crystal & symmetry & system & method & remark & migration energy in the (001) plane [eV] & E$_m$ (3D), upper bound [eV] & energy of the highest solute–vacancy exchange transition state above the lowest-energy solute–vacancy pair [eV] \\
\hline
HfB2 & P6/mmm & Ca migration by the vacancy mechanism, on Hf's site, paired with a vacancy of Hf & PBEsol on r2SCAN geometries & not checked against measurements; activation energies built on it missed their lab check & 6.31 & 9.05 & 4.00 \\
Ni2Al3 & P-3m1 & Fe migration by the vacancy mechanism, on Al's site, paired with a vacancy of Al & r²SCAN & not checked against measurements; activation energies built on it missed their lab check & 0.98 & 1.04 & 0.98 \\